Simulation summary

* BaMgIr [#129]: DFT (r2SCAN) Fermi-level density of states 0.53 per eV per atom
* Sc2TiRu2 [#65]: DFT (r2SCAN) Fermi-level density of states 0.45 per eV per atom
* Ca2Ir3CuSi4 [#115]: DFT (r2SCAN) Fermi-level density of states 0.53 per eV per atom
* Y3Rh8Sn [R3m]: DFT (r2SCAN) Fermi-level density of states 0.71 per eV per atom
* BaIrZn2Ge [#123]: DFT (r2SCAN) Fermi-level density of states 0.54 per eV per atom
* ScFeB4 [#55]: DFT (r2SCAN) Fermi-level density of states 0.25 per eV per atom
* TaMo3B2C2 [#38]: DFT (r2SCAN) Fermi-level density of states 0.25 per eV per atom
* Sc12Fe6Al [Im-3]: DFT (r2SCAN) Fermi-level density of states 0.90 per eV per atom
* LiGd2RhO6 [#14]: DFT (r2SCAN) Fermi-level density of states 0.19 per eV per atom
* La2Zn15Ga2 [#166]: DFT (r2SCAN) Fermi-level density of states 0.21 per eV per atom
* CoRu2Ga3 [#123]: DFT (r2SCAN) Fermi-level density of states 0.62 per eV per atom
* AlB2-type yttrium disilicide: DFT (r2SCAN) Fermi-level density of states 0.61 per eV per atom
* Au [I4/mmm]: DFT (r2SCAN) Fermi-level density of states 0.27 per eV per atom
* LaAu2GaSi [#129]: DFT (r2SCAN) Fermi-level density of states 0.35 per eV per atom
* La4Pd [#87]: DFT (r2SCAN) Fermi-level density of states 1.01 per eV per atom
* YZrCu2Ga2 [#187]: DFT (r2SCAN) Fermi-level density of states 0.38 per eV per atom
* Y2Ni3PdGa4 [P-4m2]: DFT (r2SCAN) Fermi-level density of states 0.58 per eV per atom
* Zr4ZnC2Sb [#187]: DFT (r2SCAN) Fermi-level density of states 0.51 per eV per atom
* IrPdAl2 [#123]: DFT (r2SCAN) Fermi-level density of states 0.30 per eV per atom
* Mg4GaSn2 [I4/mmm]: DFT (r2SCAN) Fermi-level density of states 0.25 per eV per atom
* Ba4SbSe2 [I41/amd]: r²SCAN+rVV10 Fermi-level density of states 0.37 per eV per atom
* Y2Ni4InGe3 [P-4m2]: DFT (r2SCAN) Fermi-level density of states 0.53 per eV per atom
* MgAu6Zn8 [R-3]: DFT (r2SCAN) Fermi-level density of states 0.32 per eV per atom
* La3Ru2Ga7 [#65]: DFT (r2SCAN) Fermi-level density of states 0.51 per eV per atom